Simulation summary

At the LDA level, U2SbAsSe2 [No. 115] (1:1 superlattice) shows a magnetic moment of 0.8 Bohr magnetons per atom. According to r²SCAN, VWO4 [No. 31] (2:2 superlattice) has a magnetic moment of 0.4 Bohr magnetons per atom. At the WC level, K2RuI6 [No. 225] shows a magnetic moment of 0.2 Bohr magnetons per atom. According to PBEsol, AgRuRh2Co2 [No. 25] (1:1 superlattice) has a magnetic moment of 0.7 Bohr magnetons per atom.